Simulation summary

Task: estimate the r2SCAN result for the (30-31) surface plane of CaCu5-type ThNi5.
Answer: E_surf 2.15 J m⁻²

Task: estimate the r2SCAN+rVV10 result for CaSn4Te5 (R-3m, #166).
Answer: average volume per atom 32.0 A^3/atom

Task: estimate the r2SCAN result for the (01-11) surface plane of Fe2Al (P-3m1, #164).
Answer: work function Φ 4.67 eV

Task: estimate the r2SCAN+rVV10 result for the (21-31) surface plane of molybdenum monoarsenide (P-6m2, #187).
Answer: E_surf 2.05 J m⁻²

Task: estimate the HSE06 result for Mg4TeSe2S (R3m, #160).
Answer: calculated Eg 1.07 eV

Q: What does r2SCAN give for MgTa11Si24 (C2, #5)?
A: The heat of formation is -0.38 eV per atom.

Q: What does HSEsol give for CuAlTe2 (I-42d)?
A: The net spin moment is 0.00 Bohr magnetons per atom.

Task: estimate the r2SCAN+rVV10 result for Cd4ZnTe5 (R3m).
Answer: flatness of the minimum-surface-energy crystal shape 1, mean surface energy of the equilibrium morphology 0.37 J m⁻² and Wulff crystal sphericity 0.90

Q: What does HSE06 give for scheelite SrWO4 (I41/a)?
A: The calculated lowest direct bandgap is 6.06 eV.

Task: estimate the r2SCAN0 result for SrZnZr7O16 (P1, #1) (remark: without LO-TO splitting).
Answer: ω_max(Γ) 830 cm^-1

Task: estimate the r2SCAN+rVV10 result for AgCdGaTe3 (Cm, #8).
Answer: D_calc 5.87 g/cm³, energy relative to competing phases 21 meV per atom and atomization energy per atom 2.84 eV per atom

Task: estimate the r2SCAN+rVV10 result for the (210) surface of AcAlO3 (Pm-3m).
Answer: E_surf 1.92 J m⁻²

Q: What does r2SCAN give for Pr3ScCo8As8 (P4/mmm, #123)?
A: The D_calc is 7.83 g/cm³, the energy relative to competing phases is 90 meV per atom and the total DOS at the Fermi energy is 0.41 per eV per atom.

Q: What does r2SCAN give for the (103) surface of MgAl2SiN4 (I-42m)?
A: The E_surf is 2.90 J m⁻².

Q: What does r2SCAN give for erbium monosilicide (Pnma, #62) (remark: 4f moments left out)?
A: The net spin moment is 0.00 Bohr magnetons per atom.

Task: estimate the r2SCAN+rVV10 result for the (112) surface plane of lead diselenide (I4/mcm, #140).
Answer: E_surf 0.39 J m⁻²

Q: What does RPBE give for Hf3IrCu2 (P-3m1, #164)?
A: The E_ads of CO (RPBE) is -1.80 eV, the energy of carbon adsorption with the revised Perdew–Burke–Ernzerhof (RPBE) functional is 0.90 eV and the ΔE(*C) − ΔE(*CO) (GGA-RPBE) is 2.69 eV.

Q: What does r2SCAN+rVV10 give for CuMg3Hg12S16 (I-43m, #217)?
A: The heat of formation is -0.45 eV per atom.

Task: estimate the r2SCAN+U result for FeTa3S6 (P6322).
Answer: average volume per atom 18.2 A^3/atom

Q: What does r2SCAN give for HfMoN (P4/nmm, #129)?
A: The D_calc is 12.15 g/cm³, the energy relative to competing phases is 35 meV per atom, the atomization energy per atom is 6.87 eV per atom and the total DOS at the Fermi energy is 0.35 per eV per atom.

Q: What does r2SCAN+rVV10 give for orthorhombic barium indate?
A: The electron density-of-states effective mass is 0.28 m_0, the hole density-of-states effective mass is 1.83 m_0, the minimum energy separation to the next conduction band for states near the CBM is 2.36 eV, the lightest principal electron mass is 0.27 m_0, the largest principal value of the conduction-band effective mass tensor is 0.31 m_0 and the splitting between the spin-up and spin-down conduction band minima is 0.00 eV.

Q: What does r2SCAN give for the (100) surface plane of Ir4Al13 (C2/m, #12) (remark: perhaps lowered by a distortion)?
A: The E_surf is 1.30 J m⁻².

Q: What does PBEsol give for the (321) surface plane of A15 Nb3Os (Pm-3n, #223)?
A: The E_surf is 3.00 J m⁻².

Task: estimate the an optimally tuned hybrid (PBE-based, with a spin-orbit correction) result for eulytine (bismuth orthosilicate).
Answer: offset of the lowest direct gap above the band gap, calculated with the optimally tuned hybrid 0.07 eV